DFT results

[GGA-PBE] Mg₂SnSiN₄ in #82, +1.6% uniaxial strain along [001], other dimensions held: lowest zone-centre optic mode frequency (negative when imaginary) = 221.5 cm⁻¹, one-third of the trace of the high-frequency dielectric tensor = 5.354, polarization-averaged long-wavelength refractive index = 2.314, birefringence (ne − no) = 0.096
[HSE06@PBE] barium lead tin oxide (BaPbSn₂O₆) in #123, +0.8% uniaxial strain along [110]: calculated band-gap energy = 2.80 eV